Calculated properties

Within HSE06 on r2SCAN geometries, a Zn atom (bonded to 4 O; 3.22 Å from the defect) at interstitial H (charge -1; as H on metal; nearest metals Ga at 1.6 Å, In at 2.1 Å, Zn at 2.6 Å, Zn at 3.2 Å and Zn at 3.3 Å) in melt-quenched amorphous InGaZnO4 (quench rate 3 K/ps) (remark: such values missed their lab check; a learned potential made the glass; usually not the lowest form at this charge; includes a lasting rearrangement of the glass; the sign means little, as η is near 1) is found to have a ⁶⁷Zn NMR quadrupolar coupling parameter C_Q of -17.8 MHz.
Within HSE06 ΔSCF on r2SCAN+rVV10 geometries, a Cl atom (in Cl4Si2; bonded to Si; one of 4 alike) of the adsorbed product of the step O-Si(SiCl3)Cl2* + H → O-Si(SiCl3)Cl* + HCl (earlier: Si2Cl6 binds at O-H and loses Cl as HCl; SiCl3 = trichlorosilyl) on (101) surface of α-cristobalite SiO2 with a single-silanol density of 4.9 nm⁻² (coverage 0.61 per nm²) (remark: not checked against measurements; the product may have lower forms) is found to have a Cl 2p3/2 binding energy shift relative to Cl bonded to Si in gas-phase Si2Cl6 of -0.66 eV.